[r2SCAN] Sc₃RhNi₂ in P4/mmm, (110) facet, film thickness 8.9 Å: work function = 3.76 eV
[HSE06] Sr₈N₄O in F4̄3m, (001) facet, film thickness 16.2 Å: work function = 2.59 eV
[r2SCAN] La₂ScAg in P4mm, (110) facet, film thickness 5.0 Å: work function = 2.94 eV
[HSE06] WRu2 in I41/amd, (001) surface, 17.6 Å film: work function = 5.04 eV
[HSEsol] NbMoCo₄ in P3̄m1, (101̄0) facet, film thickness 8.1 Å (remark: doubtful): work function = 4.30 eV
[HSEsol] FeCo₃Ni₈ in P3̄1m, (101̄0) facet, film thickness 11.0 Å (remark: doubtful: the cells may be in different spin or electronic states, so their differences needn't come from the stated change): work function = 4.19 eV
[BEEF-vdW] ZrAuIn in P-62m, (10-10) surface, 6.2 Å film: work function = 4.11 eV
[LDA] RuIr₃ in P4/mmm, (110) facet, film thickness 5.7 Å: work function = 5.14 eV